Computed values

Q: What does HSEsol give for Hf3Zr6Ti3Fe2Se4 in P31m (remark: doubtful: it includes the strain energy of another functional's geometry)?
A: The mixing enthalpy with respect to P31m Hf3Zr3FeSe2 and P31m Zr3Ti3FeSe2 is 41.13 meV per atom.